First-principles data

TiSi2 (Cmcm), vacancy-assisted tungsten migration, on the Ti site, paired with a V_Ti, axes a < c < b, rich limits from the pure elements or spontaneous vacancy formation, competing phases ignored | RPBE on r²SCAN geometries (remark: the same calculation in r2SCAN missed its lab check; an upper bound; diffusion in real samples may be far faster) | activation energy of diffusion with equilibrium vacancies, Ti-rich 7.21 eV | activation energy of diffusion with equilibrium vacancies, Si-rich 5.84 eV